Calculated properties

atomic Cl adsorbed on TiN(111), with a full layer of O in the places of the next N, and H on one O in three, surface concentration 1.08E14 cm-2 | RPBE (remark: an idealized termination; a bond of the surface opens) | shortest bond from adsorbate Cl to surface Ti 2.26 Å
amorphous form of InGaZnO<sub>4</sub>, Zn atom (neighbours O at 1.92, 1.99, 2.05 and 2.06 Å; nearest metal Ga at 2.76 Å; 2.27 Å from the defect) at interstitial H (charge +1; as a hydroxyl; nearest metals Zn at 2.3 Å, Zn at 2.3 Å, Zn at 2.5 Å, In at 2.6 Å and Ga at 2.9 Å) | HSE06 on r2SCAN geometries (remark: such values missed their lab check; a learned potential made the glass) | quadrupole coupling C_Q of ⁶⁷Zn 22.3 MHz | field-gradient asymmetry η 0.57